Computed values

With r2SCAN meta-GGA, we obtain for Sb(Se) (site 1 of 4) in triclinic ordered PtSe1.6Te0.4 (space group P-1) (1-in-16 replacement) (remark: doubtful: it includes the strain energy of another functional's geometry) a substitution energy of 0.08 eV.